monoclinic Cr$_{5}$Se$_{8}$ [No. 12] by r²SCAN (remark: metallic, and in good metals electrons carry most of the heat) => B/G 1.69, longitudinal elastic wave velocity (v$_{l}$) 4.30 km s⁻¹, transverse sound velocity 2.47 km s⁻¹, v$_{m}$ 2.75 km s⁻¹, Debye temperature 299 K, minimum lattice thermal conductivity κ$_{min}$ 0.69 W/(m K)
monoclinic ClCo$_{2}$O$_{4}$P [No. 15] by r²SCAN+U => B/G 2.56, longitudinal elastic wave velocity (v$_{l}$) 6.28 km s⁻¹, transverse sound velocity 3.18 km s⁻¹, v$_{m}$ 3.57 km s⁻¹, Debye temperature 450 K, minimum lattice thermal conductivity κ$_{min}$ 1.3 W/(m K)